Calculated properties

TS of the oxidative addition MoI$_{4}$(g) + H$_{2}$(g) → MoH$_{2}$I$_{4}$(g), on the singlet potential energy surface by ωB97X-D3(BJ) → magnitude of the imaginary vibrational frequency 409 cm-1, Hirshfeld group charge Q of the atoms originating from the first reactant 0.04 e